DFT results

Ta3Nb2O11BrF in P1, No. 1 | r2SCAN+D4 | magnetization M: 0.0 μ_B/atom
AgMgGaSe3 in Cm | HSE06 | computed minimum direct energy gap: 1.36 eV | computed Eg^SOC: 1.29 eV
Cu2SiO3 in P63/mmc, (0001) surface | r²SCAN | surface energy: 0.7 J/m^2
Sc2Zr4GeSe12 in C2/m | r²SCAN | G-modulus: 24 GPa | E: 58 GPa
Ca2BN2H in P4/nmm | DD-r2SCANH | computed band-gap energy: 3.1 eV
Ti2W3N5 in Cm, No. 8 | r2SCANh | computed band-gap energy: 0.0 eV
CaMgCl4 in I4_1/a, No. 88, (0 0 1) slab | r2SCAN+rVV10 | valence band maximum below the vacuum level: 8.1 eV
Ba5Zr4O12 in I4/mmm | PBEsol | V/N: 16 A^3/atom
Ni3GeSi5 in P-3m1, No. 164 | r²SCAN | heat of formation: -0.3 eV/atom
YbSnCl4 in P2/m, No. 10 | r²SCAN | V/N: 30 A^3/atom
W4GaB4 in Immm | PBEsol | V/N: 11 A^3/atom
Mg4Rh4Pt3Ge6 in Pm-3n | r²SCAN | V/N: 16 A^3/atom
VSbI2 in P-3m1 | r2SCAN+rVV10 | density: 5.30 g/cm^3 | signed distance to the hull of all other phases (positive above): 25 meV/atom | cohesive energy Ec: 3.27 eV/atom
Li3InV2O8 in R3, No. 146, neutral vacancy on the O sublattice, under oxygen-rich conditions | r²SCAN | ΔEf: 3.8 eV
Ca4TlN in Cmcm, No. 63 | r2SCAN+rVV10 | density: 4.00 g/cm^3 | signed distance to the hull of all other phases (positive above): 13 meV/atom | cohesive energy Ec: 3.36 eV/atom | total DOS at the Fermi energy: 0.38 per eV per atom
ordered BSe0.5S0.5 in R3m, No. 160 | r2SCAN+rVV10 | heat of formation: -0.3 eV/atom
RbRuF4 in Amm2, No. 38 | r²SCAN | computed band-gap energy: 0.4 eV
Zr2TeO6 in P2_1/c, No. 14 | HSEsol | magnetization M: 0.0 μ_B/atom
Sc7In2B10Bi in P3m1, No. 156 | r²SCAN | heat of formation: -0.7 eV/atom
CsCdAs in P-6m2, No. 187 | r2SCAN+rVV10 | incompressibility: 30 GPa
Tl4In3AlS8 in Cc, start: r²SCAN | G0W0@r2SCAN | smallest direct energy gap from single-shot GW with r²SCAN orbitals and eigenvalues: 3.00 eV | offset of the smallest direct gap above the band gap in G0W0 starting from r2SCAN: 0.00 eV
zinc silicon nitride (ZnSiN2) in Pmc2_1, No. 26, interstitial Ag | r2SCAN, against HSE06's band edges | donor energy level below the bottom of the conduction band: 1.09 eV | deepest defect energy level (above the VBM or below the CBM, whichever is closer): 1.09 eV
Sr6Mn2Fe2O13 in Cmmm, No. 65 | r2SCAN+U | heat of formation: -2.6 eV/atom
Mo3S7Br4 in C2/m, No. 12 | r2SCAN+D4 | V/N: 28 A^3/atom
HfTi4N in C2/c, No. 15, (1 1 -1) slab | r²SCAN | surface energy: 2.3 J/m^2
LiTa7O12 in P-31m, No. 162 | r²SCAN | density: 10.54 g/cm^3 | signed distance to the hull of all other phases (positive above): 132 meV/atom | cohesive energy Ec: 7.12 eV/atom
Mg30SnTe32 in P-43m, No. 215, (2 1 1) slab | r2SCAN+rVV10 | surface energy: 0.6 J/m^2
NiBe3 in Pm-3m, No. 221 | a learned potential, on a structure that the potential relaxed and DFT didn't | V_MLIP (MLIP-relaxed geometry, not DFT-relaxed): 8.40 A^3/atom | MLIP formation energy (MLIP-relaxed structure, no DFT relaxation): -0.245 eV/atom | MLP-predicted formation energy with respect to competing phases for a structure relaxed by the MLP only, without DFT: 44 meV/atom
LiHg2GaSe4 in Pna21 | r²SCAN | heat of formation: -0.7 eV/atom
K10Na8Ge16O in P1, No. 1, (1 0 1) slab | r²SCAN (remark: may be polar) | surface energy: 0.3 J/m^2
BiNb18Sb10Te31 in P3m1, No. 156 | r2SCAN+rVV10 | heat of formation: -0.5 eV/atom
Nb14C6NTe7Se7 in P321, No. 150 | r2SCAN+rVV10 | density: 7.04 g/cm^3 | signed distance to the hull of all other phases (positive above): 25 meV/atom | cohesive energy Ec: 6.00 eV/atom | total DOS at the Fermi energy: 0.32 per eV per atom